Simulation summary

## Zn4CsP2As (P4/mmm), neutral P vacancy defect, supercell of 32 atoms
HSE06 results
theoretical HOMO-LUMO gap: 0.000 eV
largest atomic spin magnetic moment: 0.068 μ_B

## Al3In4As2Sb5 (Cm), Sn substitutional on Al (next to 4 Sb), substitution level 1/9
HSE06 results
theoretical HOMO-LUMO gap: 0.000 eV

## chalcopyrite CdGeAs2 (I-42d), Cu substitutional on Ge, substitution level 1/8
MS1 results
theoretical HOMO-LUMO gap: 0.000 eV

## Sc7GaN8 (C2/m)
LDA results
theoretical HOMO-LUMO gap: 0.130 eV

## lead tin sulfide (Pb3SnS4) (Pm), neutral S vacancy defect (site 3 of 4), supercell of 32 atoms
rVV10 results
theoretical HOMO-LUMO gap: 0.000 eV

## hafnium selenide (HfSe3), neutral Hf vacancy defect in a sheet, supercell of 32 atoms
HSE06 results
theoretical HOMO-LUMO gap: 0.000 eV

## B5N2P2As (I-4m2), Si substituting for B (next to 2 N), 1 in 25
PBEsol results
theoretical HOMO-LUMO gap: 0.000 eV

## scheelite-type VScO4 (I41/a), neutral O vacancy defect, supercell of 24 atoms
PBEsol0 results
theoretical HOMO-LUMO gap: 3.161 eV
total magnetic moment per cell: 2 μ_B
largest atomic spin magnetic moment: 0.975 μ_B

## K2NiF4-type Ca2SiO4, Ru substitutional on Si, substitution level 1/5
HSE12 results
theoretical HOMO-LUMO gap: 2.628 eV
total magnetic moment per cell: 2 μ_B
largest atomic spin magnetic moment: 1.254 μ_B

## ordered Cd0.5Zn0.5I2 (P-4m2), neutral Zn vacancy defect, supercell of 24 atoms
DD-PBE0 results
theoretical HOMO-LUMO gap: 2.089 eV

## FeCaSbO5 (C2/c), neutral Ca vacancy defect, supercell of 32 atoms
Hartree-Fock results
theoretical HOMO-LUMO gap: 6.468 eV

## beta-BeO, As substitutional on O, substitution level 1/16
LC-ωPBE results
theoretical HOMO-LUMO gap: 7.341 eV
total magnetic moment per cell: 1 μ_B
largest atomic spin magnetic moment: 0.393 μ_B